First-principles data

With HSE06 ΔSCF on r2SCAN geometries, we obtain for a F_i-C_Si pair in c-Si (charge -1, atom: Si with 1 F at 1.89 Å, 1 C at 2.07 Å and 3 Si at 2.42 to 2.46 Å, 1.9 Å from the defect) (remark: such values missed their lab check; one k-point can split like atoms by about 0.3 eV; the frozen core may make Si's shifts 10 to 20% too large) a core-level Si 2p binding-energy shift (relative to the perfect crystal) of 0.64 eV.